First-principles data

Q: What does r²SCAN+U give for MnV2O7 in C2, No. 5 (element: H)?
A: The average binding energy of interstitial H is 1.59 eV/atom, the relative volume change on filling with hydrogen is 9.8 %, the number of H atoms inserted per formula unit is 1, the energy above the convex hull of competing phases when fully loaded with hydrogen is 4 meV/atom and the average binding energy E_b of the hydrogen filling the structure is 1.59 eV.

Q: What does r2SCAN give for BaYCu2Ge2 in P-3m1 (element: H)?
A: The average binding energy of interstitial H is 0.06 eV/atom, the relative volume change on filling with hydrogen is 2.1 %, the number of H atoms inserted per formula unit is 2, the energy above the convex hull of competing phases when fully loaded with hydrogen is 113 meV/atom and the abs(ΔV)/number of H atoms inserted is 1.4 Å^3.